Computed values

WF₆ adsorbed on the clean, buckled-dimer Ge(100)-p(2×2) surface, not dissociated, surface concentration 0.78E14 cm-2 by r2SCAN+rVV10 (remark: partly dissociated, with a bond stretched by over 18%) => shortest adsorbate–surface W–Ge distance 2.71 Å, shortest adsorbate–surface F–Ge distance 1.91 Å, largest change in W-F bond length on adsorption 0.404 Å